Formula; Space group; Case; Theory; Remark; Result
Hf2NbGa; No. 63; -; r²SCAN+SOC; -; density of states within about 0.2 eV of the Fermi level 0.791 states/eV per atom
Ru3PtAl4; No. 166; (0001) in-plane biaxial strain of +1.5%; r2SCAN; doubtful: the average over energy may be far from the value at the Fermi level itself, and can even change the other way; density of states within about 0.2 eV of the Fermi level 0.315 states/eV per atom
CdTe; Pm-3m; -; HSE06; -; "density of states within about 0.2 eV of the Fermi level 0.585 states/eV per atom; mean Fermi velocity 9.679 10⁵ m/s"
Sc2PdSb3; No. 115; (001) in-plane biaxial strain of -0.75%; SCAN; -; density of states within about 0.2 eV of the Fermi level 0.580 states/eV per atom
C15 ScNi2; -; -; LAK; -; density of states within about 0.2 eV of the Fermi level 0.691 states/eV per atom
VFeGa; No. 107; -; r²SCAN+SOC; -; density of states within about 0.2 eV of the Fermi level 0.506 states/eV per atom
HfAu5; No. 65; at the lattice parameters of HfRh5; r²SCAN+rVV10; -; density of states within about 0.2 eV of the Fermi level 0.434 states/eV per atom
GaBiSe4; No. 65; -; TPSS; -; density of states within about 0.2 eV of the Fermi level 0.830 states/eV per atom
full-Heusler MnFe2Si; -; -; PBEsol+SOC; doubtful: the average over energy may be far from the value at the Fermi level itself, and can even change the other way; density of states within about 0.2 eV of the Fermi level 1.003 states/eV per atom
BaIn4As2; C2/m; -; SG4; -; density of states within about 0.2 eV of the Fermi level 0.416 states/eV per atom
B2 NiMn; -; +1% biaxial (001) strain at constant perpendicular cell length; PBEsol+SOC; -; "density of states within about 0.2 eV of the Fermi level 0.755 states/eV per atom; largest spin moment on one atom 3.450 μB; largest orbital moment on one atom, in size 0.047 μB"
V2Cr2C3; No. 12; (001) in-plane biaxial strain of +0.5%; PBEsol; -; "density of states within about 0.2 eV of the Fermi level 0.650 states/eV per atom; energy relative to the unstrained cell 0.624 meV/atom; mean in-plane stress, positive in tension 2.527 GPa"
orthorhombic WP2; -; under +3.6% shear between [100] and [001]; PBEsol; -; "density of states within about 0.2 eV of the Fermi level 0.181 states/eV per atom; energy relative to the unstrained cell 9.593 meV/atom; shear stress 5.839 GPa"
BaTaO3; No. 221; -; PBEsol+U; -; density of states within about 0.2 eV of the Fermi level 0.229 states/eV per atom
V3Cr3Ge2; R32; -; MS-B86bl; -; density of states within about 0.2 eV of the Fermi level 0.489 states/eV per atom
Ta2Nb2VN5; No. 187; (0001) in-plane biaxial strain of -1.5%; r2SCAN; -; "density of states within about 0.2 eV of the Fermi level 0.051 states/eV per atom; energy relative to the unstrained cell 12.22 meV/atom; mean in-plane stress, positive in tension -12.49 GPa"
Nb2PtPd3; No. 25; (100) in-plane biaxial strain of +1.5%; PBEsol; -; "density of states within about 0.2 eV of the Fermi level 0.604 states/eV per atom; energy relative to the unstrained cell 8.455 meV/atom; mean in-plane stress, positive in tension 6.071 GPa"
Au2Ag6P; Immm; -; HSE06; -; density of states within about 0.2 eV of the Fermi level 0.254 states/eV per atom
CsCl-type RhIn; -; (001) in-plane biaxial strain of +1.5%; SG4; -; "density of states within about 0.2 eV of the Fermi level 0.523 states/eV per atom; mean Fermi velocity 4.150 10⁵ m/s; energy relative to the unstrained cell 0.866 meV/atom; mean in-plane stress, positive in tension 1.849 GPa"
Ir3Pt2Al5; No. 123; (001) in-plane biaxial strain of +1%; OFR2; -; "density of states within about 0.2 eV of the Fermi level 0.255 states/eV per atom; mean in-plane stress, positive in tension 1.935 GPa"
Zr2Ni2Cu; No. 15; -; PBEsol; -; density of states within about 0.2 eV of the Fermi level 0.881 states/eV per atom
1T-Nb2CS2; P-3m1; at 1.5 GPa; HSE06+D3(BJ); -; density of states within about 0.2 eV of the Fermi level 0.229 states/eV per atom
Zr3AlN; No. 63; uniaxial ε_[001] = +3%, ε⊥ = 0; MS0; -; density of states within about 0.2 eV of the Fermi level 0.522 states/eV per atom
BaAgIn6; No. 123; -; BEEF-vdW; -; density of states within about 0.2 eV of the Fermi level 0.306 states/eV per atom